First-principles data

trigonal Ac₂AsH₂Cl (P-3m1)
functional: r2SCAN shifted to the HSE06 gap
calculated energy difference ΔE (absorption onset minus band gap): 0.23 eV
absorption threshold for vertical transitions at α = 10 μm⁻¹: 2.99 eV
direct optical absorption coefficient α at λ = 589 nm: 0.076 per μm
ideal solar cell efficiency η (thickness L = 0.5 μm, direct absorption): 15.0 %

orthorhombic MoLi₃O₄ (Pmmn)
functional: r2SCAN+U shifted to the HSE06 gap
calculated energy difference ΔE (absorption onset minus band gap): 0.07 eV
absorption threshold for vertical transitions at α = 10 μm⁻¹: 3.18 eV
direct optical absorption coefficient α at λ = 589 nm: 2.4 per μm
ideal solar cell efficiency η (thickness L = 0.5 μm, direct absorption): 23.0 %

triclinic PuLi₂NaCl₈ (P-1)
functional: r2SCAN+rVV10 shifted to the HSE06 gap
calculated energy difference ΔE (absorption onset minus band gap): 0.22 eV
absorption threshold for vertical transitions at α = 10 μm⁻¹: 1.67 eV
direct optical absorption coefficient α at λ = 589 nm: 11 per μm
ideal solar cell efficiency η (thickness L = 0.5 μm, direct absorption): 27.1 %

MnV2Se2S2 (C2/m)
functional: r2SCAN shifted to the HSE06 gap
calculated energy difference ΔE (absorption onset minus band gap): 0.39 eV
absorption threshold for vertical transitions at α = 10 μm⁻¹: 1.58 eV
direct optical absorption coefficient α at λ = 589 nm: 18 per μm
ideal solar cell efficiency η (thickness L = 0.5 μm, direct absorption): 21.5 %